- alpha-Ta2C: r2SCAN+rVV10 formation energy -0.72 eV/atom; vs lab value: formation enthalpy = -210 kJ/mol (298.15 K)
- tetragonal Br2 Cu1 O2 Sr2 in I4/mmm: r2SCAN+U+rVV10, with HSE06's ε∞ static dielectric constant 8.8